## rutile-type ruthenium(IV) oxide, -2.25% equibiaxial strain in (001), other strain components zero
HSE06 results
calculated band gap: 0.00 eV
expt.: unstrained RuO2 (rutile, P42/mnm): band gap = 0 eV (metallic, no gap)

## Mn2B2Si (Cmmm), ε_biax = -1.6% in the (001) plane
r²SCAN results
remark: without LO-TO splitting
highest zone-center phonon frequency: 1010 cm-1

## NaZrO3 (C2/m)
r²SCAN results
formation energy: -2.69 eV/atom

## WAu5 (Cmmm)
GGA-PBEsol results
density of states within about 0.2 eV of the Fermi level: 0.807 states/eV per atom
shear modulus (Hill average): 40.52 GPa
Young's modulus (Hill average): 113.7 GPa
Poisson's ratio (Hill average): 0.403
longitudinal speed of sound in a polycrystal: 3.604 km/s
transverse speed of sound in a polycrystal: 1.450 km/s

## Sr2PtH4 (I4/mmm), -1% biaxial strain in the (001) plane
r2SCAN+D3(BJ) results
volume: 14.1 Å³/atom

## Cs2PoCl6 (Fm-3m)
r²SCAN results
density: 3.774 g/cm³
mean distance to the nearest neighbour: 2.869 Å
lattice constant a: 10.66 Å
mean distance from Cl to its nearest neighbour: 2.612 Å
expt.: density = 3.82 g/cm³ (face-centered cubic), a = 10.59 Å (face-centered cubic)

## Ca3PN3 (P4/mmm), at the lattice parameters of Ca3BN3
r²SCAN results
mean distance to the nearest neighbour: 1.996 Å
mean distance from the P site to its 2 nearest neighbours: 1.601 Å

## Al2S2IBr (Cm), [010]–[100] shear strain: +3.6%
DSH results
calculated band gap: 4.04 eV

## Pb2Zn2S3Te (P3m1)
TASK results
calculated band gap: 1.44 eV

## AgIn3As2Se2 (P-4m2)
r²SCAN results
remark: without LO-TO splitting
highest zone-center phonon frequency: 225 cm-1

## Li2RaGeSe4 (I-42m), +1.6% equibiaxial strain in (001), other strain components zero
PET-MAD-S 1.6 (machine-learned potential) results
lowest optical phonon at the zone centre (negative if imaginary): 52.90 cm⁻¹

## SrGa2Po4 (I422)
GGA-PBEsol results
volume: 33.9 Å³/atom

## Sn3Ge7 (R3m)
PET-OMAD-S (machine-learned potential) results
remark: without LO-TO splitting
highest zone-center phonon frequency: 265 cm-1

## AuCu4Sn (F-43m)
GGA-PBEsol results
density of states within about 0.2 eV of the Fermi level: 0.356 states/eV per atom
Drude plasma energy (mean over directions): 7.136 eV
resistivity times mean free path, ρλ (mean over directions): 8.922 10⁻¹⁶ Ω m²

## Y2NBi (P4/nmm), ε_biax = +2% in the (110) plane
r²SCAN results
strain normal to the (110) plane: -0.482 %

## HfZrNi4Cu6 (Immm)
r²SCAN results
formation energy: -0.17 eV/atom

## Ir6Pb5Ge (R32)
SevenNet-0 (machine-learned potential) results
shear modulus (Hill average): 20.48 GPa
Young's modulus (Hill average): 58.05 GPa
highest zone-centre vibration of the computed cell: 217.0 cm⁻¹
energy of mixing from IrPb and IrGe in the P63/mmc structure: 7.549 meV/atom
Poisson's ratio (Hill average): 0.417
longitudinal speed of sound in a polycrystal: 3.096 km/s

## Ga3BP4 (R3m), +2% strain along [0001], no Poisson relaxation
GGA-PBEsol results
calculated smallest direct gap: 0.762 eV

## In4Al2PAs5 (P3m1)
r²SCAN results
formation energy: -0.43 eV/atom

## KY2FeO6 (R-3)
CHGNet 0.3.0+D3(BJ) (machine-learned potential) results
remark: without LO-TO splitting
highest zone-center phonon frequency: 659 cm-1

## SrHgSn (P63mc), +2% uniaxial strain along [0001], other dimensions held
GGA-PBEsol results
density of states within about 0.2 eV of the Fermi level: 0.159 states/eV per atom
energy relative to the unstrained cell: 1.711 meV/atom
uniaxial stress, positive in tension: 0.921 GPa

## BaMgAlSn2 (I-4m2), [001]–[100] shear strain: +1.5%
HISS results
density of states within about 0.2 eV of the Fermi level: 0.387 states/eV per atom
energy relative to the unstrained cell: 0.447 meV/atom
shear stress: 0.307 GPa

## K2CdBr4 (C2/m)
LDA results
remark: doubtful: it relaxed to a cell whose proportions differ from the given one's by over 8%
hole mass (harmonic mean over directions): 1.098 m_e
shear modulus (Hill average): 12.35 GPa
Young's modulus (Hill average): 31.79 GPa
Poisson's ratio (Hill average): 0.287
longitudinal speed of sound in a polycrystal: 3.142 km/s
transverse speed of sound in a polycrystal: 1.718 km/s

## Ge3S2Se4 (P-3m1)
rVV10 results
density of states within about 0.2 eV of the Fermi level: 0.293 states/eV per atom